DFT results

With PBE, we obtain for AgLiTa₂O₆ (Cmmm) a lowest ω_opt(Γ) (< 0 if imaginary) of -202.2 cm-1, a mean clamped-ion dielectric constant of 6.118 and a mean long-wavelength refractive index of 2.474.

With PET-OMAD-S (machine-learned potential), we obtain for Ta6PbSn (Pm-3) a bulk modulus K of 177 GPa.